Simulation summary

AlIn2GaN2As2 in #3 / RPBE (remark: doubtful: it includes the strain energy of another functional's geometry) / ΔH_mix relative to In3GaN2As2 (Cmm2) and Al3GaN2As2 (Cmm2) 5.305 meV per atom